First-principles data

Calculations on an O atom (neighbours Ga at 1.78 Å (which has 3 O), Zn at 1.96 Å (4 O), Zn at 2.02 Å (4 O); 3.41 Å from the defect) at an O vacancy (charge +2; the missing O was bonded to 1 In, 1 Ga and 2 Zn; nearest metals Zn at 2.4 Å, In at 2.5 Å, Zn at 2.7 Å, Zn at 2.9 Å and Ga at 3.0 Å) in amorphous In-Ga-Zn-O (In:Ga:Zn = 1:1:2) with DFT-r2SCAN (remark: not checked against measurements; a learned potential made the glass; includes a lasting rearrangement of the glass; without the cell's charged background, about 0.2 eV higher per unit of positive charge; with the core hole its sign may differ) yield an initial-state O 1s binding-energy shift (relative to its element's mean in the defect-free film) of 0.49 eV and an initial-state O 1s binding-energy shift (relative to the same atom without the defect) of 0.69 eV. Calculations on an O atom (of a hydroxyl; neighbours In at 2.23 Å (which has 6 O), In at 2.25 Å (6 O), In at 2.36 Å (6 O); H at 0.989 Å; 0.99 Å from the defect) at interstitial H (charge +1; as a hydroxyl; nearest metals In at 2.6 Å, In at 2.7 Å, In at 2.8 Å, In at 2.9 Å and In at 3.0 Å) in amorphous oxide of In and Ga in the atomic ratio 3:1 with r2SCAN with a full core hole (remark: such values missed their lab check; a learned potential made the glass; includes a lasting rearrangement of the glass) yield a shift of the onset of the O K-edge absorption (relative to the same atom without the defect) of 1.93 eV and a shift of the centroid of the O K-edge absorption (relative to the same atom without the defect) of 1.17 eV.